Computed values

1. InP (110) surface, bare before adsorption, with 4.1 × 10¹⁴ O atoms/cm² adsorbed, cell area 1.47 nm²: HSE06//r2SCAN+rVV10 (remark: a rebuilt layer, which a real surface needn't reach; r2SCAN+rVV10 missed its lab check on level shifts) vacuum-referenced VBM of the slab's upper half -5.58 eV, CBM of the slab's upper half vs. vacuum -3.74 eV
2. reactant complex of the gas-phase abstraction MoH2(EtCp)2 + CH3 → MoH(EtCp)2 + CH4, spin-1/2 state: r2SCAN-D4//ωB97X-D3(BJ) (remark: not checked against measurements) enthalpy relative to the separated reactants at 298 K -0.9 kJ mol⁻¹
3. CH₃C(C)C(C)CH₂(ads) → CH₂C(C)C(C)CH₂(ads) + H(ads) on RuAl(110) with mixed Al/Ru termination: rev-vdW-DF2 (remark: not checked against measurements) ΔE_rxn (species adsorbed separately) -0.16 eV
4. hydroxylated wurtzite ZnO(0001), with 5.6 bridging OH per nm², band of the torsion of OH bonded to Zn (one mode per cell) at the reacting site after the step O-H* + HfCl4 → O-HfCl3* + HCl, 1.1 nm² cell: r2SCAN+rVV10 (remark: such values missed their lab check in r2SCAN+rVV10; the slab has an unscreened polarization field; the product may have lower forms; less sure, as it couples to atoms that were held) harmonic vibrational frequency 347 cm⁻¹
5. Si(100)-(2×1) with the dangling bond of each dimer atom saturated by H, band of the Si-H stretch of SiH bonded to three Si (the lower in wavenumber of 2 such; 3 modes per cell) at the reacting site after the step Si-H* + Hf(MeCp)2Me(OMe) → Si-Hf(MeCp)2(OMe)* + CH4, simulation cell of 1.2 nm²: PBEsol (remark: not checked against measurements; the product may have lower forms) absolute IR intensity A per cell (E-field perpendicular to the surface) 31 km/mol
6. 2H-WSe2 (P63/mmc) with Sb on 1% of the Se sites (3.2×10²⁰ cm⁻³), bulk layered crystal, periodic array of neutral dopants, at the undoped r2SCAN+rVV10 lattice, no spin-orbit coupling: r2SCAN on r2SCAN+rVV10 geometries (remark: the same calculation in HSE06 missed its lab check) calculated doped-minus-undoped band gap difference using the host-like band edges -0.025 eV
7. bare (010) β-Ga₂O₃, C atom (bonded to 2 H, C and S) of intact adsorbed EtSH, surface coverage 0.73 nm⁻²: r2SCAN+rVV10 (remark: the surface is metastable, as it has a lower form; at best metastable, as a reacted form is lower) C-H bond distance 1.09 angstrom, internuclear distance of the carbon-carbon bond 1.51 angstrom, C-S bond distance 1.83 angstrom, height along the surface normal, measured from the adsorbate-free slab's topmost heavy atom 2.8 angstrom
8. HfO₂ (Pca2₁, no. 29), (C_O + Si_Hf) complex, charge +4, at a 4-fold site of O, C1 symmetry, local vibrational mode: the 2nd highest of 5, mainly a stretch of O-C: r2SCAN fractional contribution of the defect's carbon atom to the kinetic energy of the mode 0.66, normalized kinetic energy distribution (KED) weight in the mode for a neighboring O atom 1.28 Å away from the defect's C 0.31
9. OH⁻ attack on the Si-Si bond of SiF₃-SiH₂PH₂ in water (cluster model of P-doped silicon), associative alternative to the lowest reaction path identified, at 1 M etchant with 3 more explicit waters: DLPNO-CCSD(T)/CBS//B3LYP-D4 plus ωB97M-V/SMD solvation (remark: this method missed its lab check; rough, as a constrained structure stands in for a saddle) activation free energy at 25 °C (largest rise from the reactants or any earlier minimum) 70.1 kJ mol⁻¹
10. reaction Ir(MeCp)(cod)* → Ir(cyclo[CCH2CH2CHCHCH2CH2CH])(MeCp)* + H* on Ir(111) precovered with 3.7 N per nm², 1.61 nm² cell, cod: 1,5-cyclooctadiene: harmonic transition-state theory on optB88-vdW//rev-vdW-DF2 (remark: the same calculation in rev-vdW-DF2 missed its lab check on clean surfaces' barriers; an adsorbate's ring lies on the surface, and has nearly left its metal) lg(k_rev/s⁻¹) at 300 °C, site-normalised, unit coverages -5.1
11. gaseous Se(OH)(OtBu), name: (tert-butoxo)(hydroxo)selenium: ωB97X-D3(BJ) distance from the Se centre to the nearest ligand O atom 1.766 angstrom, maximum centre-to-ligand Se–O distance 1.787 angstrom, O–Se–O angle 101 degrees
12. the gas-phase protolysis MoOF4 + (CH3)2NNH2 → MoO(CH3N(CH3)NH)F3 + HF: transition-state theory with Eckart tunneling on ωB97M-V//ωB97X-D3(BJ) (remark: this method missed its lab check on rates; overstated, as the saddle lies below the reactants) log10 rate constant (cm3 molecule-1 s-1, 100 °C, high-P limit) -12.7, log10 rate constant (cm3 molecule-1 s-1, 200 °C, high-P limit) -13.3, log10 rate constant (cm3 molecule-1 s-1, 300 °C, high-P limit) -13.6, log10 rate constant (cm3 molecule-1 s-1, 400 °C, high-P limit) -13.8
13. amorphous In-Ga oxide (In:Ga = 3:1), O atom (bonded to 2 In and 1 Ga; 3.91 Å from the defect) at interstitial H (charge -1; as H on metal; nearest metals In at 1.8 Å, In at 2.1 Å, In at 2.8 Å, In at 2.9 Å and In at 3.5 Å): r2SCAN (remark: such values missed their lab check; a learned potential made the glass; usually not the lowest form at this charge) ¹⁷O quadrupole coupling C_Q (eQV_zz/h) 5.49 MHz, asymmetry parameter η of the electric field gradient tensor 0.11
14. bulk LaCl₃ crystal (P63/m), etch reaction LaCl3(s) + NMe3(g) → LaCl3(NMe3)(g): ωB97M-V//r2SCAN+rVV10 (remark: only r2SCAN+rVV10 has a lab check's verdict) ΔE_rxn per atom removed (overall reaction) 2.26 eV
15. H_i near the HfO₂/SiO₂/Si₀.₇₅Ge₀.₂₅(001) interface (Si₀.₇₅Ge₀.₂₅ strained to Si), 3.7 Å into the Si0.75Ge0.25 from interface 1, the upper (001) face of Si0.75Ge0.25 against SiO2, bonded to 2 Si at charge +1, bonded to 1 Si at charge -1: HSE06 (remark: one site in one model; this method missed its lab check) Et − Ev (+1/0), Si₀.₇₅Ge₀.₂₅ 0.53 eV, trap level (+1/0) below EC of Si₀.₇₅Ge₀.₂₅ 0.38 eV, Fermi level above the amorphous SiO₂ VBM at which charge states +1 and 0 have equal formation energy 4.76 eV, thermodynamic transition level (+1/0), energy below the conduction band minimum of amorphous SiO₂ 2.71 eV, Fermi level above the amorphous HfO₂ VBM at which charge states +1 and 0 have equal formation energy 4.00 eV, thermodynamic transition level (+1/0), energy below the conduction band minimum of amorphous HfO₂ 1.55 eV
16. amorphous In-Ga-O with In:Ga = 1:1, interstitial H (charge -1): r2SCAN (remark: not checked against measurements; a learned potential made the glass; with the core hole its sign may differ; some sites include a lasting rearrangement of the glass; most sites probably have a lower form) scatter (1σ) of the initial-state O 1s binding-energy shift among 32 sites, each averaged over the O within 4 Å of the defect, relative to the same atoms without it 0.11 eV
17. ordered Mg₀.₁₂₅Zn₀.₈₇₅Se (F4̄3m, no. 216), Cr_Mg, ordered alloy: r2SCAN with HSE06 band edges (remark: this method missed its lab check on levels) ZPL energy for electron capture by the +1 charge state 1.55 eV, relaxation energy E_rel (electron capture, initial charge +1) 0.26 eV, mean energy of the phonons coupled to electron capture by a center of charge +1 24 meV, lower bound on the HR factor for electron capture at charge +1 11.0, classical nonradiative multiphonon (NMP) barrier for electron capture in charge state +1 1.57 eV, FWHM at 300 K of the luminescence from electron capture by a centre of charge +1 0.28 eV
18. bixbyite In2O3 (Ia-3), N on O's site, net spin 1 μB at charge 0 and 0 μB at charge -1: HSE06 + one-dimensional multiphonon theory (remark: depends on where the coupling is taken; such values missed their lab check badly, and real capture can be far faster) direct nonradiative multiphonon electron capture cross section at T = 300 K, initial charge state 0 4.3e-20 cm², direct nonradiative multiphonon electron capture cross section at T = 150 K, initial charge state 0 4.1e-20 cm², direct nonradiative multiphonon electron capture cross section at T = 450 K, initial charge state 0 4.2e-20 cm², nonradiative electron capture coefficient at 300 K, direct multiphonon emission, for a center initially in charge state 0 1.1e-12 cm³/s, Ea of the electron capture cross section around 300 K, defect initially in charge state 0 0.00 eV
19. reaction HOCl + Si(GeH₃)₄ → HCl + Si(GeH₃)₃(OGeH₃) in aqueous solution, 1 M in pure H2O, no dissociation, no explicit solvent waters: LC-ωPBE-D3(BJ)/SMD//B3LYP-D4 (remark: checked against only a few measurements) Gibbs free energy of reaction at 25 °C -311.3 kJ mol⁻¹
20. bare Ta(110), surface Ta atom (bonded to 10 Ta, and to 2 C of the adsorbate; 0.1 Å above the adsorbate-free surface's top heavy atom; one of 2 alike) beside intact adsorbed pyridine, coverage 0.81 per nm²: RPBE ΔSCF on r2SCAN+rVV10 geometries (remark: its lab check passed, but had no case like this) Ta 4f7/2 core-level binding energy relative to EF (calibrated against one experimental peak) 22.04 eV, tantalum 4f7/2 core-electron binding energy shift (ΔCEBE) from the same level in the substrate 0.47 eV
21. β-Si3N4(0001) with 6.0 NH2 and 6.0 NH per nm², those unreacted N-H bonds that were held in place (12 per cell) around the step N-H* + HfBr4 → N-HfBr3* + HBr, 1.5 nm² cell: finite-field PBEsol (remark: not checked against measurements; each bond is taken as a local mode) total integrated IR intensity of their stretching bands before the step (out-of-plane polarization) 143 km/mol
22. α-GaN, Au_Ga, charge 0, spin 1, about Cs symmetry, nucleus: Ga with 4 N at 1.93 to 1.95 Å, 3.32 Å from the atom with the most spin, mean of 2 alike: DD-PBE0 on HSE06 geometries (remark: the ground state is unsure; the isotropic part lacks core polarization) A_iso(⁶⁹Ga) -27.7 MHz, axial hyperfine coupling constant b of ⁶⁹Ga (with A∥ = a + 2b) -0.60 MHz
23. bilayer of α-In2Se3-type Al2Se3 (fourfold side up) on α-In2Se3-type Al2Se3 (fourfold side down) in AbBcA CaBbC stacking, stacking listed bottom to top, anions in uppercase: r2SCAN+rVV10 (remark: not checked against measurements) E_rel (reference: AbBcA BcAaB stacking) 6.06 meV per unit cell, vertical separation between the closest atomic planes of neighboring layers 3.333 angstrom, interlayer shear mode (SM) frequency for rigid layers 12.7 cm⁻¹, rigid-layer compressional mode frequency 26.6 cm⁻¹
24. the sixth transition state in the aqueous cleavage of the Si-N bond of Si(NH2)2-NH in the ring Si(NH2)2NH(SiH2NH)3 (a cluster model of silicon nitride) by water (helped by H3PO4), 3 further explicit waters, etchant at 1 mol/L, associative path; at this point: H transfer: ωB97M-V/SMD//B3LYP-D4 Wiberg bond index (WBI) for the Si-N bond to the departing group 0.63, net atomic charge of the silicon centre from intrinsic atomic orbitals 1.74 e, charge of the departing N atom in the intrinsic atomic orbital basis -1.07 e
25. amorphous In-Zn-O with In:Zn = 1:3, O atom (bonded to 2 In and 2 Zn; 3.83 Å from the defect) at interstitial H (charge +1; as a hydroxyl; nearest metals Zn at 2.3 Å, Zn at 2.4 Å, In at 2.6 Å, In at 2.8 Å and In at 2.9 Å): LAK on r2SCAN geometries (remark: such values missed their lab check; a learned potential made the glass) ¹⁷O quadrupole coupling C_Q (eQV_zz/h) -1.43 MHz
26. CH₃NCH on η2-CuAl(001), Al/Cu termination, axes chosen so that b < c < a: rev-vdW-DF2 q_Bader(ads) -0.95 e, adsorption-induced work function shift Δφ for a surface area of 1.23 nm² per adsorbate -0.44 eV, wavenumber of the stiffest harmonic adsorbate mode 3012 cm⁻¹
27. the reaction CH3OH* → CH2OH* + H* on Ru(0001) precovered with 1.9 (MeCp) per nm², 1.59 nm² cell: harmonic transition-state theory on r2SCAN+rVV10//rev-vdW-DF2 (remark: the same calculation in rev-vdW-DF2 missed its lab check on clean surfaces' barriers; any barrier to entering the layer is left out) log10(sr) at 300 °C, with sr the reactive sticking coefficient without blocking by the layer -2.5
28. monoclinic P21/c Hf₀.₅Zr₀.₅O₂ co-doped with Zn (6.25%) and W (6.25%) on the cation sublattice, zero pressure, one Hf₁₄Zr₁₄Zn₂W₂O₆₄ SQS: HSE06 (remark: not checked against measurements) smallest pseudocubic lattice constant 5.125 angstrom, middle pseudocubic lattice parameter 5.164 angstrom, max(apc, bpc, cpc) 5.303 angstrom
29. bare Cu₂O(111) surface, C atom (in C11H19O2; bonded to O and 2 C; one of 2 alike) of reacted 2,2,6,6-tetramethyl-3,5-heptanedione (enol) (split into C11H19O2 (on Cu) and H (on O)), surface coverage 0.81 nm⁻²: r2SCAN on r2SCAN+rVV10 geometries (remark: another termination may be more stable; the surface is metastable, as it has a lower form; includes a rearrangement of the slab; other products may be lower; less sure, as electrons probably drifted into a level that the hole pulls down) Bader charge on core-ionised C, counting the hole's positive charge -0.36 e, number of electrons gained by the adsorbate on core-hole formation from Bader analysis, which overestimates the charge transfer 0.34
30. substitutional Pd on the Ru site in amorphous Ru₈₀P₂₀, mean value over the sites sampled: RPBE on r2SCAN geometries (remark: not checked against measurements; a learned potential made the glass; sites were chosen for an easy hop of the host's atom) vacancy binding energy, Eb, with a neighbouring Ru vacancy (positive if attractive) 0.26 eV, ΔE‡ for the hop into a neighboring Ru vacancy 0.73 eV
31. GeH(SiH₃)(OH)-SiH₃ + NH₄⁺/F⁻ (aqueous Ge–Si cleavage, SiGe cluster model), extra explicit H2O: 3, etchant: 1 mol/L, preassociated, pathway: direct, no adduct: PBE0-D3(BJ)/SMD//B3LYP-D4 (remark: this method missed its lab check; the change with temperature is unreliable; rough, as its top isn't a saddle; ωB97M-V's barriers for Ge and SiGe are far above those from measured etch rates) decadic logarithm of the Eyring–Polanyi rate per bond in s⁻¹ at 80 °C with the pre-formed etchant complex at 1 mol dm⁻³ -8.7
32. cubic zinc-blende GaN with 25% of the cations substituted by Be and 25% by Ge, zero pressure, one Ga₂₄Be₁₂Ge₁₂N₄₈ SQS: r2SCAN+rVV10 average QTAIM atomic charge of Ga 1.65 e, average QTAIM atomic charge of Ge 2.06 e, average QTAIM atomic charge of Be 1.73 e, average QTAIM atomic charge of N -1.77 e